| Formula | Symmetry | Case | Method | Remark | Surface formation energy with respect to the bulk and H2 molecules [J/m^2] |
|---|---|---|---|---|---|
| orthorhombic SiGe | Pmma, No. 51 | (001)-oriented surface, slab thickness 11.2 Å, H-passivated | PET-OMAD-S (machine-learned potential) | - | 0.584 |
| SnSi5 | Imm2 | (010) surface, 17.8 Å film, hydrogen-capped | PBE | doubtful: it includes the strain energy of another functional's geometry | 0.147 |
| diamond-cubic germanium | Fd-3m, No. 227 | (110)-oriented surface, slab thickness 10.2 Å, H-passivated | r2SCAN | - | 0.337 |
| hexagonal diamond elemental silicon | P63/mmc, No. 194 | (10-10)-oriented surface, slab thickness 16.7 Å, H-passivated | LDA | doubtful: it includes the strain energy of another functional's geometry | 0.015 |
| trigonal SnSi2Ge3 | P3m1, No. 156 | (11-20)-oriented surface, slab thickness 6.1 Å, H-passivated | revPBE | doubtful: it includes the strain energy of another functional's geometry | 0.113 |
| orthorhombic GeSi5 | Imm2, No. 44 | (010)-oriented surface, slab thickness 11.6 Å, H-passivated | WC | doubtful: it includes the strain energy of another functional's geometry | 0.114 |
| orthorhombic Ge5Si | Imm2, No. 44 | (100)-oriented surface, slab thickness 8.0 Å, H-passivated | PBE | doubtful: it includes the strain energy of another functional's geometry | 0.326 |
| hexagonal diamond (carbon) | - | (10-10)-oriented surface, slab thickness 17.4 Å, H-passivated | vdW-DF | doubtful: it includes the strain energy of another functional's geometry | -0.440 |
| Si3GeSn2 | Imm2 | (100) surface, 4.1 Å film, hydrogen-capped | PBEsol | - | 0.262 |
| alpha-elemental tin | Fd-3m, No. 227 | (110)-oriented surface, slab thickness 11.8 Å, H-passivated | PBE | - | 0.472 |
| Si5C | I-4m2 | (100) surface, 3.6 Å film, hydrogen-capped | PBE | doubtful: it includes the strain energy of another functional's geometry | -0.271 |
| SnGe3 | Pmn21 | (100) surface, 6.3 Å film, hydrogen-capped | PET-OMat-S (machine-learned potential) | - | 0.282 |
| 2H-carborundum | P63mc, No. 186 | (10-10)-oriented surface, slab thickness 8.0 Å, H-passivated | PBE | doubtful: it includes the strain energy of another functional's geometry | -0.071 |
| SnGe4 | C2/m | (100) surface, 6.1 Å film, hydrogen-capped | PBE | - | 0.375 |
| monoclinic SiSn | Cm, No. 8 | (010)-oriented surface, slab thickness 8.4 Å, H-passivated | r2SCAN | - | 0.211 |
| rhombohedral SnSiGe2 | R3m, No. 160 | (11-20)-oriented surface, slab thickness 8.2 Å, H-passivated | PET-OMat-S (machine-learned potential) | - | 0.154 |
| SnSi2 | P3m1 | (11-20) surface, 8.2 Å film, hydrogen-capped | PET-OMat-S (machine-learned potential) | - | 0.071 |
| rhombohedral SnSi3 | R3m, No. 160 | (11-20)-oriented surface, slab thickness 6.1 Å, H-passivated | r2SCAN | - | 0.124 |
| SiGeC2 | P-4m2 | (100) surface, 7.9 Å film, hydrogen-capped | PET-OMAD-S (machine-learned potential) | - | -0.234 |
| Sn2SiGe3 | Cm | (010) surface, 8.4 Å film, hydrogen-capped | PBE | doubtful: it includes the strain energy of another functional's geometry | 0.346 |
| Ge6Si | C2/m | (100) surface, 16.3 Å film, hydrogen-capped | PBE | - | 0.404 |
| zinc-blende SnGe | - | (110)-oriented surface, slab thickness 4.4 Å, H-passivated | PBEsol | doubtful: it includes the strain energy of another functional's geometry | 0.397 |
| orthorhombic Si3Ge | Imm2, No. 44 | (010)-oriented surface, slab thickness 6.4 Å, H-passivated | SevenNet-0 (machine-learned potential) | - | 0.015 |
| monoclinic Ge2Si | C2/m, No. 12 | (100)-oriented surface, slab thickness 5.9 Å, H-passivated | PET-OMat-S (machine-learned potential) | - | 0.166 |
| monoclinic GeSi2 | C2/m, No. 12 | (001)-oriented surface, slab thickness 4.5 Å, H-passivated | MACE-MPA-0 (machine-learned potential) | - | 0.213 |